First-principles data

[r²SCAN] amorphous InGaZnO4, O atom (bonded to 2 In, 1 Ga and 1 Zn; 3.27 Å from the defect) at an O vacancy holding one H (charge +1; as H on metal; the missing O was bonded to 3 In and 1 Zn; nearest metals In at 2.1 Å, In at 2.3 Å, In at 2.4 Å, Zn at 2.4 Å and Zn at 3.0 Å) (remark: such values missed their lab check; a learned potential made the glass): C_Q(¹⁷O) = -2.90 MHz, η (EFG) = 0.63